According to r2SCAN+D3(BJ)-ATM, Ca3Mg2In3 (Immm) (remark: doubtful: it includes the strain energy of another functional's geometry) has an energy of formation of -0.40 eV/atom.
At the HSEsol level, the (110) surface of Na2LiRhH6 (Fm-3m) (5.1 Å film) shows an ionization energy of 6.00 eV.
At the r2SCAN+rVV10 level, Ca₃Zn₂Si₄ (C2/m) shows an energy of formation of -0.52 eV/atom.
According to HSE, iron replacing ruthenium in YRu₂Ga₂C (P4/mmm) (1/8 substitution) has a substitution energy of 1.73 eV.
According to LDA, a neutral Si vacancy (site 3 of 5) in Ge11Si5 (Cm) (48-atom cell, Ge-rich) (remark: doubtful: it includes the strain energy of another functional's geometry) has a defect formation energy of 2.70 eV.
At the r²SCAN level, the (0001) surface of MoZn3 (P63/mmc) (4.4 Å film) shows a mean distance to the nearest neighbour of 2.529 Å, a distance between the film's outermost nuclei of 2.807 Å and a shortest distance between two atoms of 2.518 Å.
At the r²SCAN level, HfPtPd₂ (Cmcm) shows a density of states within about 0.2 eV of the Fermi level of 0.253 states/eV per atom.
According to r²SCAN, bismuth replacing silicon (site 3 of 3) in Mg₉Si₅ (P6₃/m) (1/10 substitution) has a density of states within about 0.4 eV of the Fermi level of 0.213 states/eV per atom.
According to GGA-PBEsol, vanadium replacing tungsten (next to 4 Ag, 4 Al and 4 Cu) in W₂Ag₂CuAl₃ (P4mm) (1/8 substitution) has a density of states within about 0.4 eV of the Fermi level of 0.610 states/eV per atom, a spin polarisation near the Fermi level of 0.16 %, a net spin moment of the cell of 1.969 μB and a largest spin moment on one atom of 1.806 μB.
According to GGA-PBEsol, Fe substituting for Nb in Nb3S4 (P63/m) (16.7% Fe) has a density of states within about 0.4 eV of the Fermi level of 0.432 states/eV per atom, a spin polarisation near the Fermi level of 0.33 %, a net spin moment of the cell of 2.163 μB and a largest spin moment on one atom of 2.354 μB.
At the HSE03 level, the (10-10) surface of Fe7Co2 (P-3m1) (10.3 Å film) (remark: doubtful: it includes the strain energy of another functional's geometry) shows a surface energy of 2.40 J/m2.
According to PET-OMAD-S (machine-learned potential), a (112̄0) slab of AuInSb (P3m1) (film 12.2 angstroms in thickness) has a surface energy of 0.55 J/m2.
According to r2SCAN+SOC, niobium replacing hafnium in Hf₂ZrTaSi₂ (Fmm2) (1/12 substitution) has a density of states within about 0.4 eV of the Fermi level of 0.433 states/eV per atom.
At the HISS level, LaCu₃P₂ (C2/m) shows a density of states within about 0.4 eV of the Fermi level of 0.126 states/eV per atom.
At the rMS-RPBEl level, a (110) thin film of MgRu₂Al₃ (around 9 Å in thickness, indices relative to the ordered structure's axes, outermost Al exchanged for In) (remark: doubtful) shows a density of states within about 0.2 eV of the Fermi level of 0.637 states/eV per atom.
At the PBEsol+U level, the (110) surface of Cs2Pt2NiSe4 (Fmmm) (11.3 Å film) (remark: doubtful: it includes the strain energy of another functional's geometry) shows a surface energy of 0.82 J/m2.
At the HSE level, a neutral platinum monovacancy (site 2 of 5) in VPt₁₂Au₃ (P4/mmm) (periodic cell with 32 atoms) shows a density of states within about 0.4 eV of the Fermi level of 0.729 states/eV per atom.
According to PET-OMat-S (machine-learned potential), lead replacing germanium (site 2 of 2) in ordered Sn₀.₅Ge₀.₅Te (Pm) (1/8 substitution) has a substitution energy of -0.58 eV.
At the r²SCAN level, neutral gold on the indium site (5-fold site) in BaAuIn₃ (I4mm) (periodic cell with 25 atoms) shows a mean outward shift of the defect site's first shell of neighbours of -0.048 Å and a largest shift of a host atom of 0.084 Å.
According to GGA-PBEsol, a (100) slab of SrAg₂In₅ (Immm) (film 11.0 angstroms in thickness) has a density of states within about 0.2 eV of the Fermi level of 0.492 states/eV per atom.
According to HSE, the (10-10) surface of Hf3Ir3GaGe2 (P-62m) (11.3 Å film) (remark: doubtful: it includes the strain energy of another functional's geometry) has a surface energy of 2.74 J/m2.
According to r²SCAN, an isolated sheet of CoSBr (C2/m) (2-layer) has an ionization energy of 5.95 eV.
At the HSE level, neutral zirconium on the magnesium site in Li₂MgZrSe₄ (P2/m) (periodic cell with 32 atoms) shows a calculated widest gap near the Fermi level of 1.267 eV and a calculated gap between filled and empty levels of 0.000 eV.
At the PET-OMAD-S (machine-learned potential) level, ordered Sn₀.₆Ge₀.₄ (R3m) shows a shear modulus (Hill average) of 21.47 GPa, a Young's modulus (Hill average) of 55.73 GPa, an elastic constant C11 of 77.93 GPa, an elastic constant C12 of 30.50 GPa, an elastic constant C13 of 27.50 GPa and an elastic constant C33 of 86.06 GPa.